Simulation summary

a-InGaZnO₄ (cooling rate 3 K/ps), O atom (bonded to 1 In, 1 Ga and 2 Zn at 1.89 to 2.17 Å), defect-free, quenched sample 5; LAK on r2SCAN geometries (remark: such values missed their lab check; a learned potential made the glass); ¹⁷O quadrupole coupling C_Q (eQV_zz/h): -2.52 MHz